## the aqueous conversion of [Zn(C5H7O2)2(H2O)2] (octahedral, singlet, ligand bound by 4 carbonyl O) to [Zn(C5H7O2)2(H2O)] (trigonal bipyramidal, singlet, ligand bound by 4 carbonyl O), balanced by liquid water; ligand, in any protonation state: acetylacetonate
LC-ωPBE-D3(BJ)/SMD//B3LYP-D4 with no outer waters results
remark: not checked against measurements
standard Gibbs energy change at 25 °C: -8.7 kJ/mol

## aqueous conversion of [Ce(H3SiO4)2(H2O)6]⁺ (square antiprismatic, doublet, ligand bound by 2 O, protonated at O ×6) to [Ce(H3SiO4)2(H2O)5]⁺ (capped trigonal prismatic, doublet, ligand bound by 2 O, protonated at O ×6), balanced by liquid water; ligand, in any protonation state: silicate
PBE0-D3(BJ)/SMD//B3LYP-D4 with no outer waters results
remark: not checked against measurements
standard Gibbs energy change at 25 °C: -5.4 kJ/mol

## the aqueous conversion of [Mo(HPO4)(H2O)5]⁺ (octahedral, quartet, ligand bound by 1 phosphoryl O, protonated at phosphoryl O) to [Mo(H2PO4)(OH)(H2O)4]⁺ (octahedral, quartet, ligand bound by 1 phosphoryl O, protonated at phosphoryl O ×2), balanced by liquid water; ligand, in any protonation state: phosphate
PBE0-D3(BJ)/SMD//B3LYP-D4 with no outer waters results
remark: not checked against measurements
standard Gibbs energy change at 25 °C: 0.1 kJ/mol

## aqueous conversion of [In(C2H3O2)3(H2O)3] (octahedral, singlet, ligand bound by 3 carboxyl O) to [In(C2H3O2)3(H2O)2] (pentagonal bipyramidal, singlet, ligand bound by 5 carboxyl O), balanced by liquid water; ligand, in any protonation state: acetate
r2SCAN-D4/SMD//B3LYP-D4 with no outer waters results
remark: not checked against measurements
standard Gibbs energy change at 25 °C: -0.5 kJ/mol

## aqueous conversion of [Mg(C2O4)(OH)(H2O)3]⁻ (octahedral, singlet, ligand bound by 2 carboxyl O) to [Mg(C2O4)(OH)(H2O)]⁻ (tetrahedral, singlet, ligand bound by 2 carboxyl O), balanced by liquid water; ligand, in any protonation state: oxalate
LC-ωPBE-D3(BJ)/SMD//B3LYP-D4 with no outer waters results
remark: not checked against measurements
standard Gibbs energy change at 25 °C: 4.8 kJ/mol

## aqueous conversion of [Bi(H2PO4)2(H2O)4]⁺ (distorted pentagonal pyramidal, singlet, ligand bound by 2 phosphoryl O, protonated at phosphoryl O ×4) to [Bi(H2PO4)2(H2O)5]⁺ (pentagonal bipyramidal, singlet, ligand bound by 2 phosphoryl O, protonated at phosphoryl O ×4), balanced by liquid water; ligand, in any protonation state: phosphate
r2SCAN-D4/SMD//B3LYP-D4 with no outer waters results
remark: not checked against measurements
standard Gibbs energy change at 25 °C: 10.7 kJ/mol

## aqueous conversion of [Cu(C5H10NO2S)(H2O)2] (distorted tetrahedral, singlet, ligand bound by 1 amine N and 1 thioether S) to [Cu(C5H10NO2S)(H2O)] (tetrahedral, singlet, ligand bound by 1 amine N, 1 carboxyl O and 1 thioether S), balanced by liquid water; ligand, in any protonation state: L-methioninate
LC-ωPBE-D3(BJ)/SMD//B3LYP-D4 with no outer waters results
remark: not checked against measurements
standard Gibbs energy change at 25 °C: -11.1 kJ/mol

## the aqueous conversion of [Ce(C3H2O4)2(H2O)4] (square antiprismatic, singlet, ligand bound by 4 carboxyl O) to [Ce(C3H2O4)2(H2O)5] (tricapped trigonal prismatic, singlet, ligand bound by 4 carboxyl O), balanced by liquid water; ligand, in any protonation state: malonate
LC-ωPBE-D3(BJ)/SMD//B3LYP-D4 with no outer waters results
remark: not checked against measurements
standard Gibbs energy change at 25 °C: 23.1 kJ/mol

## aqueous conversion of [Co(C2H3O2)(OH)(H2O)4]⁺ (octahedral, singlet, ligand bound by 1 carboxyl O) to [Co(C2H3O2)(OH)(H2O)3]⁺ (octahedral, quintet, ligand bound by 2 carboxyl O), balanced by liquid water; ligand, in any protonation state: acetate
LC-ωPBE-D3(BJ)/SMD//B3LYP-D4 with no outer waters results
remark: not checked against measurements
standard Gibbs energy change at 25 °C: 6.0 kJ/mol

## the aqueous conversion of [La(C2O4)(OH)(H2O)5] (distorted dodecahedral, singlet, ligand bound by 2 carboxyl O) to [La(C2O4)(OH)(H2O)3] (trigonal prismatic, singlet, ligand bound by 2 carboxyl O), balanced by liquid water; ligand, in any protonation state: oxalate
PBE0-D3(BJ)/SMD//B3LYP-D4 with no outer waters results
remark: not checked against measurements
standard Gibbs energy change at 25 °C: -12.5 kJ/mol

## aqueous conversion of [Hf(C2H3NO2)(OH)4]²⁻ (distorted octahedral, singlet, ligand bound by 1 O on N and 1 carbonyl O) to [Hf(C2H4NO2)(OH)5]²⁻ (octahedral, singlet, ligand bound by 1 O on N, protonated at amide N), balanced by liquid water; ligand, in any protonation state: acetohydroxamate
r2SCAN-D4/SMD//B3LYP-D4 with no outer waters results
remark: not checked against measurements
standard Gibbs energy change at 25 °C: 8.6 kJ/mol

## aqueous conversion of [Sn(C6H5O7)(OH)2(H2O)]⁻ (octahedral, singlet, ligand bound by 1 alcohol O and 2 carboxyl O, protonated at carboxyl O) to [Sn(C6H6O7)(OH)3(H2O)]⁻ (octahedral, singlet, ligand bound by 1 alcohol O and 1 carboxyl O, protonated at carboxyl O ×2), balanced by liquid water; ligand, in any protonation state: citrate
r2SCAN-D4/SMD//B3LYP-D4 with no outer waters results
remark: not checked against measurements
standard Gibbs energy change at 25 °C: 26.7 kJ/mol

## aqueous conversion of [Cd(C2H3O2)(OH)(H2O)3] (distorted trigonal bipyramidal, singlet, ligand bound by 1 carboxyl O) to [Cd(C2H3O2)(OH)(H2O)] (tetrahedral, singlet, ligand bound by 2 carboxyl O), balanced by liquid water; ligand, in any protonation state: acetate
LC-ωPBE-D3(BJ)/SMD//B3LYP-D4 with no outer waters results
remark: not checked against measurements
standard Gibbs energy change at 25 °C: -5.4 kJ/mol

## the aqueous conversion of [Y(C2H4NO2)2(H2O)4]⁺ (dodecahedral, singlet, ligand bound by 2 amine N and 2 carboxyl O) to [Y(C2H4NO2)2(H2O)5]⁺ (capped square antiprismatic, singlet, ligand bound by 2 amine N and 2 carboxyl O), balanced by liquid water; ligand, in any protonation state: glycinate
LC-ωPBE-D3(BJ)/SMD//B3LYP-D4 with no outer waters results
remark: not checked against measurements
standard Gibbs energy change at 25 °C: 25.5 kJ/mol

## the aqueous conversion of [NbO(C10H13N2O8)(H2O)] (pentagonal bipyramidal, singlet, ligand bound by 2 amine N and 3 carboxyl O, protonated at carboxyl O) to [Nb(C10H12N2O8)(OH)] (pentagonal bipyramidal, singlet, ligand bound by 2 amine N and 4 carboxyl O), balanced by liquid water; ligand, in any protonation state: ethylenediaminetetraacetate
ωB97M-V/SMD//B3LYP-D4 with 12 explicit outer waters and a learned potential's vibrations results
remark: not checked against measurements; unsure by about 10 kJ/mol
standard Gibbs energy change at 25 °C: 20.0 kJ/mol

## aqueous conversion of [Ca(C2HO4)(H2O)6]⁺ (dodecahedral, singlet, ligand bound by 2 carboxyl O, protonated at carboxyl O) to [Ca(C2HO4)(H2O)7]⁺ (dodecahedral, singlet, ligand bound by 1 carboxyl O, protonated at carboxyl O), balanced by liquid water; ligand, in any protonation state: oxalate
LC-ωPBE-D3(BJ)/SMD//B3LYP-D4 with no outer waters results
remark: not checked against measurements
standard Gibbs energy change at 25 °C: 14.7 kJ/mol